1. LaYNi2P2 [P-3m1]: r²SCAN R(450 nm) 37 %, R(550 nm) 38 %, R(633 nm) 40 %, R(650 nm) 40 %
2. LaPt6Ga4 [P-6m2]: r²SCAN R(450 nm) 51 %, R(550 nm) 52 %, R(633 nm) 56 %, R(650 nm) 56 %
3. NiPt3 [Imm2]: r²SCAN R(450 nm) 62 %, R(550 nm) 67 %, R(633 nm) 71 %, R(650 nm) 72 %
4. Zr4MnRu3 [P4/mmm]: r²SCAN R(450 nm) 49 %, R(550 nm) 52 %, R(633 nm) 53 %, R(650 nm) 54 %
5. Sc2NiAs2 [P63mc]: r²SCAN R(450 nm) 41 %, R(550 nm) 44 %, R(633 nm) 43 %, R(650 nm) 44 %
6. La2Cu2Au [C2/m]: r²SCAN R(450 nm) 42 %, R(550 nm) 55 %, R(633 nm) 65 %, R(650 nm) 66 %
7. Au2BiTe [R-3m]: r²SCAN+rVV10 R(450 nm) 73 %, R(550 nm) 73 %, R(633 nm) 75 %, R(650 nm) 76 %
8. Sc4Ni2Zn5 [P2/m]: r²SCAN R(450 nm) 49 %, R(550 nm) 52 %, R(633 nm) 61 %, R(650 nm) 61 %
9. ScCrRu2C [P4/mmm]: r²SCAN R(450 nm) 52 %, R(550 nm) 50 %, R(633 nm) 56 %, R(650 nm) 58 %
10. ThNi2Si2 [I4/mmm]: r²SCAN R(450 nm) 46 %, R(550 nm) 48 %, R(633 nm) 47 %, R(650 nm) 46 %
11. Ca3Ag2In7 [R-3m]: r²SCAN R(450 nm) 62 %, R(550 nm) 64 %, R(633 nm) 67 %, R(650 nm) 66 %
12. Mg2BiSe [R-3m]: r²SCAN R(450 nm) 30 %, R(550 nm) 44 %, R(633 nm) 47 %, R(650 nm) 47 %
13. SrZn2Ga3 [P6/mmm]: r²SCAN R(450 nm) 71 %, R(550 nm) 61 %, R(633 nm) 67 %, R(650 nm) 67 %
14. Ag2AuAsTe4 [P2/m]: r²SCAN+rVV10 R(450 nm) 69 %, R(550 nm) 69 %, R(633 nm) 68 %, R(650 nm) 67 %
15. CaPdGe [P-62m]: r²SCAN R(450 nm) 44 %, R(550 nm) 56 %, R(633 nm) 56 %, R(650 nm) 55 %
16. TaRu2Pd [P4/mmm]: r²SCAN R(450 nm) 64 %, R(550 nm) 62 %, R(633 nm) 61 %, R(650 nm) 60 %